{"formula": "4H-SiC", "sg": "P63mc", "case": "Ti on Si's site next to interstitial H, 4H polytype, charge 0, spin 1/2, on the quasi-cubic site of Si, about Cs symmetry, nucleus: Ti with 1 H at 1.78 Å and 5 C at 1.98 to 2.55 Å, part of the defect and with the most spin", "xc": "PBEsol on HSE06 geometries", "remark": "this charge is never the stable one", "spin density integrated over the atom's Voronoi cell [electrons]": 0.618}
{"formula": "monoclinic HfO2", "sg": "P21/c", "case": "Nb on Hf's site next to Sc on Hf's site, charge -1, spin 1/2, about C1 symmetry, nucleus: Nb with 7 O at 1.96 to 2.28 Å, part of the defect and with the most spin", "xc": "PBEsol on HSE06 geometries", "spin density integrated over the atom's Voronoi cell [electrons]": 0.691}